Calculated properties

formula	symmetry	method	result	lab value
AcAu2	P6/mmm	DFT (r2SCAN)	optical transmission window width above the lowest-energy plasmon 0.00 eV; width of the energy window where the principal components of Re ε differ in sign 0.00 eV; chroma in the L*a*b* color space 16; lightness L* 88; CIELAB a* -4; CIELAB b* 16	-
CsRb3NaH5	R3m	r2SCAN+rVV10	D$_{calc}$ 2.84 g/cm3; decomposition energy ΔE$_d$ (compound minus competing phases) 45 meV/atom; cohesion energy 1.85 eV/atom	-
monoclinic Cu1 Te6 Th2	#6	r2SCAN+rVV10, from the Fermi surface	⟨ħω_p⟩ 3.82 eV	-
trigonal Ca6 H2 I1 N3	#164	DD-r2SCANH with spin-orbit coupling	theoretical bandgap 3.1 eV	-
tetragonal Cl2 Se1 Zn2	#115	r2SCAN+rVV10	volume per atom 23 Å3/atom	-
rhombohedral Ag1 Al6 Ga1	#166	DFT (r2SCAN)	volume per atom 16 Å3/atom	-
MnP-type NiSi	-	DFT (r2SCAN)	D$_{calc}$ 6.06 g/cm3; decomposition energy ΔE$_d$ (compound minus competing phases) -28 meV/atom; cohesion energy 5.14 eV/atom; density of states at the Fermi level 0.25 per eV per atom	density = 5.92 g/cm³ (orthorhombic, theoretical density)
NaAuI2	Pmmn	hybrid DFT (HSE06)	total magnetic moment per atom 0.0 μB per atom	-